First-principles data

- gas-phase dissociative electron attachment e⁻ + SiMe3Cl → SiMe2Cl + CH3⁻: B2GP-PLYP-D3(BJ)//ωB97X-D3(BJ) (remark: not checked against measurements) 0 K thermochemical threshold energy 3.91 eV
- non-crystalline Al2O3 with 7.2 surface OH groups per square nanometer, reaction [C6H6N]* + MoOF4 → F* + [C6H6N]MoOF3 at a full inhibitor layer of aniline (bound by aniline + OH* → C6H6N* + H2O; 4.5 per nm²), less one molecule per cell,, 1.11 nm² cell: rev-vdW-DF2//r2SCAN+rVV10 (remark: not checked against measurements; in the adsorbed product the ligand only bridges to the surface; its electronic state is in doubt; one patch of a glass that a learned potential made; the slab has a lower form) ΔE, separated reactants → adsorbed products -0.23 eV
- 4H-silicon carbide, Mo-on-Si substitution (MoSi), 4H polytype, quasi-cubic (k) Si site, charge +2, no free-carrier scattering, 1e20 defects/cm³: HSE06 (partly with r2SCAN force constants) + T-matrix and Boltzmann transport (remark: the same calculation in r2SCAN missed its lab check on dopants that give free carriers; the defect's scattering is probably a little low; from a small supercell, whose images affect the defect strongly) average rate of phonon scattering by defects at 2 THz from bond-stiffness changes alone 0.22 ns⁻¹, average rate of phonon scattering by defects at 3 THz from bond-stiffness changes alone 1.1 ns⁻¹, average rate of phonon scattering by defects at 4 THz from bond-stiffness changes alone 3.5 ns⁻¹, average rate of phonon scattering by defects at 6 THz from bond-stiffness changes alone 19 ns⁻¹, average rate of phonon scattering by defects at 8 THz from bond-stiffness changes alone 70 ns⁻¹, average rate of phonon scattering by defects at 12 THz from bond-stiffness changes alone 51 ns⁻¹
- InGaZnO4 (amorphous, low density, 5.24 g/cm³), O atom (bonded to 1 In, 1 Ga and 1 Zn; 3.18 Å from the defect) at interstitial H (charge -1; as a hydroxyl; nearest metals In at 2.6 Å, In at 2.6 Å, Ga at 2.7 Å, Ga at 2.8 Å and In at 2.8 Å): r2SCAN (remark: such values missed their lab check; a learned potential made the glass; metals trap two of the electrons, and in HSE06 such forms are almost never as stable as charge +1) oxygen-17 quadrupolar coupling C_Q 4.95 MHz, electric field gradient asymmetry parameter 0.51
- ion-pair production in the gas phase (e + AlH2F → AlHF⁺ + H⁻ + e): r2SCAN-D4//ωB97X-D3(BJ) (remark: not checked against measurements) 0 K thermochemical threshold energy 10.63 eV
- RhMg2 (I4/mmm), r2SCAN structure: LAK + Boltzmann transport with a constant mean free path (remark: the same calculation in r2SCAN missed its lab check) weak-field ordinary Hall coefficient at 295 K with the magnetic field along the a axis 0.750 ×10⁻¹⁰ m³/C, low-field ordinary Hall coefficient RH at 295 K for B ∥ c 3.41 ×10⁻¹⁰ m³/C, direction-averaged ordinary low-field Hall coefficient RH at 295 K (negative for electrons) 1.64 ×10⁻¹⁰ m³/C
- HNEt2 adsorbed on bare C54-TiSi2(001), coverage 0.64 per nm², intact: rev-vdW-DF2 (remark: the thin slab distorts; the surface is metastable, as it has a lower form) shortest N(adsorbate)-Ti(surface) bond length 2.31 Å
- rebonded SB steps on clean Si(001)-(2×1), reaction SiH2(g) → SiH2* (addition to dangling bonds; the Si atom bridges the two sites) at the two atoms of the upper terrace's last dimer (bare Si and bare Si), 4.73 nm² cell: r2SCAN+rVV10 (remark: not checked against measurements; a structure isn't fully relaxed; the steps were kept buckled, though a level form with spins is lower in some methods) reaction energy ΔE, separated reactants → product -3.71 eV
- NiAl3 (Pnma), Al self-interstitial (Al_i): RPBE + transition-state theory with r2SCAN vibrations (remark: the same calculation in r2SCAN missed its lab check on diffusion in compounds; its lowest form is Al on Ni's site plus Ni interstitial) log10 Dd ∥ a (defect diffusivity in cm²/s, T = 300 °C) -7.0
- O-site N dopant in amorphous InGaZnO (In/Ga/Zn = 2/2/1), at an O site originally bonded to Ga at 1.83 Å, Zn at 1.99 Å, In at 2.18 Å: r2SCAN (remark: a learned potential made the glass; not checked against measurements, and a related check on crystals missed; a single hole may be bound too weakly; one site in one model) transition level ε(+1/0) measured down from the CBM 0.82 eV, transition level ε(0/-1) measured down from the CBM 0.41 eV, transition level ε(+1/0) measured from the VBM 0.46 eV, transition level ε(0/-1) measured from the VBM 0.86 eV
- monoclinic arsenic tritelluride, Si-on-As substitution (SiAs), on the 4i site with 6 Te neighbours at a mean 2.87 Å: HSE06 (remark: this method missed its lab check) upper limit of the stable charge-state range 1 e, lowest stable charge state -1 e
- amorphous HfO2 with 6.7 OH per nm², reaction PH2(tBu) → C4H10P* + H* (by P-H scission, with the H going to the surface's O; PH2(tBu) = (tert-butyl)phosphine), 1.19 nm² cell, gas at 10 Pa: transition-state theory on ωB97M-V//r2SCAN+rVV10 (remark: r2SCAN+rVV10 missed its lab check on sticking probabilities; a by-product's leaving isn't counted; one patch of a glass that a learned potential made; other bonds change too; the product can fall back, so it assumes a further step that takes 1 s) log10(net TOF / s⁻¹) at 150 °C, without competing reactions -12.8, log10(net TOF / s⁻¹) at 250 °C, without competing reactions -13.0, log10(net TOF / s⁻¹) at 350 °C, without competing reactions -13.1, log10(net TOF / s⁻¹) at 450 °C, without competing reactions -13.2
- oxygen vacancy near the a-ZrO2/a-Al2O3 interface, 0.3 Å into the amorphous Al2O3 from interface 2, at a site bonded to 1 Al + 2 Zr, Fermi level at the VBM of amorphous ZrO2, against O2 molecules: r2SCAN (remark: one site in one model; the defect moves or rebonds away from this site; not converged with the cell's size; a lower structure may be missing; not checked against measurements) formation energy of the +2 charge state -1.51 eV
- pair of neutral Ne and Hg atoms in vacuum, lowest electronic state found, relative to the separate atoms: scalar-relativistic CCSD(T) (remark: not checked against measurements) interaction energy at a separation of 0.6 Å 684.5 eV, interaction energy at a separation of 0.7 Å 403.8 eV, interaction energy at a separation of 0.8 Å 248.5 eV, interaction energy at a separation of 0.9 Å 157.8 eV, interaction energy at a separation of 1 Å 102.8 eV, interaction energy at a separation of 1.1 Å 67.64 eV
- oxygen vacancy (V_O) in the vicinity of the HfO2/Si(001) interface, 1.1 Å into the amorphous HfO2 from interface 1, the upper (001) face of Si against HfO2, total charge +1, reaction: H in the O vacancy → the vacancy + H on a nearby anion: r2SCAN + harmonic transition-state theory (remark: one path at one site in one model; only H's modes are counted; no tunnelling; not checked against measurements) factor by which the forward reaction is faster with hydrogen than with deuterium at 125 °C 1.9, factor by which the forward reaction is faster with hydrogen than with deuterium at 400 °C 1.6
- CH3OH* → CH2OH* + H* on Mo(110) precovered with 7.1 F/nm², 1.12 nm² cell: harmonic transition-state theory on RPBE//rev-vdW-DF2 (remark: the layer rearranges into a higher form than its reference, and a lower one may exist; the barrier may be too high, as the path starts above the reactants' lowest state) log₁₀(k_−1/s⁻¹), reverse step, per site with θ = 1 for each reacting adsorbate, T = 300 °C 7.2